First-principles data

CeBiSe₂F₂ (space group R3̄m)
functional: r2SCAN
magnitude of ms(Ce) with SOC: 0.94 μ_B
total spin moment (SOC included): 0.99 μB per formula unit

Ta-Mn-Al compound TaMn₂Al₅ (space group I4/mmm)
functional: r2SCAN
magnitude of ms(Mn) with SOC: 2.79 μ_B
total spin moment (SOC included): 5.16 μB per formula unit

MnAu₂(CN)₈·8H₂O (space group P1̄)
functional: r2SCAN+rVV10
magnitude of ms(Mn) with SOC: 4.21 μ_B
total spin moment (SOC included): 5.00 μB per formula unit

lead gallium neptunium oxide (PbGaNpO₅) (space group C2/c)
functional: r2SCAN
magnitude of ms(Np) with SOC: 1.65 μ_B
total spin moment (SOC included): 1.88 μB per formula unit

K2UI5 (space group Pnma)
functional: r2SCAN+U
magnitude of ms(U) with SOC: 2.77 μ_B
total spin moment (SOC included): 2.90 μB per formula unit

CaFeCmO4 (space group Cmc21)
functional: r2SCAN+U
magnitude of ms(Fe) with SOC: 3.87 μ_B
abs(ms) on Cm (SOC): 6.08 μ_B

rhodium tin sulfide (RhSn₄S₈) (space group R3̄m)
functional: r2SCAN
magnitude of ms(Rh) with SOC: 0.00 μ_B
total spin moment (SOC included): 0.00 μB per formula unit

FeIrBr6 (space group P-31c)
functional: r2SCAN+U+rVV10
magnitude of ms(Fe) with SOC: 3.98 μ_B

cesium thallium ytterbium fluoride (Cs₂TlYbF₆) (space group Fm3̄m)
functional: r2SCAN
magnitude of ms(Yb) with SOC: 0.88 μ_B
total spin moment (SOC included): 0.92 μB per formula unit

calcium scandium plutonium oxide (CaScPuO₆) (space group P3̄1c)
functional: r2SCAN+U
magnitude of ms(Pu) with SOC: 1.12 μ_B
total spin moment (SOC included): 0.96 μB per formula unit

thallium cadmium ruthenium oxide (Tl₂CdRuO₆) (space group R3)
functional: r2SCAN
magnitude of ms(Ru) with SOC: 1.23 μ_B
total spin moment (SOC included): 2.08 μB per formula unit

lithium neptunium oxide (Li₆NpO₆) (space group R3̄m)
functional: r2SCAN+U
magnitude of ms(Np) with SOC: 0.98 μ_B

lithium strontium neptunium bromide (Li₂SrNpBr₈) (space group P1̄)
functional: r2SCAN+U
magnitude of ms(Np) with SOC: 2.83 μ_B
total spin moment (SOC included): 2.88 μB per formula unit

strontium manganese hafnium oxide (Sr₂MnHfO₆) (space group I4/m)
functional: r2SCAN+U
magnitude of ms(Mn) with SOC: 2.57 μ_B

Bi14WO24 (space group I4/m)
functional: r2SCAN
magnitude of ms(W) with SOC: 0.23 μ_B

Fe-Rh-Pt compound Fe₅Rh₆Pt (space group Cmmm)
functional: r2SCAN
magnitude of ms(Pt) with SOC: 0.23 μ_B
total spin moment (SOC included): 22.80 μB per formula unit

Pd-Pt-Ga compound Pd₃Pt₁₂Ga (space group P4/mmm)
functional: r2SCAN
magnitude of ms(Pd) with SOC: 0.00 μ_B
magnitude of ms(Pt) with SOC: 0.00 μ_B

thallium silver zinc fluoride (Tl₂AgZnF₆) (space group I4/mmm)
functional: r2SCAN
magnitude of ms(Ag) with SOC: 0.53 μ_B

CdAm₆Si₂S₁₄ (space group P3)
functional: r2SCAN
magnitude of ms(Am) with SOC: 5.72 μ_B
total spin moment (SOC included): 35.04 μB per formula unit

rubidium copper manganese telluride (RbCuMnTe₂) (space group I4̄m2)
functional: r2SCAN+rVV10
magnitude of ms(Mn) with SOC: 4.16 μ_B

BaPuF5 (space group P4/mmm)
functional: r2SCAN+U
magnitude of ms(Pu) with SOC: 4.32 μ_B

Sr₃FeSb₂O₉ (space group C2/m)
functional: r2SCAN+U
magnitude of ms(Fe) with SOC: 3.38 μ_B

yttrium manganese tungsten oxide (YMnW₂O₈) (space group P1)
functional: r2SCAN+U
magnitude of ms(Mn) with SOC: 4.08 μ_B

strontium tantalum molybdenum oxide (Sr₃Ta₂MoO₉) (space group P3̄m1)
functional: r2SCAN+U
magnitude of ms(Mo) with SOC: 1.51 μ_B
total spin moment (SOC included): 2.02 μB per formula unit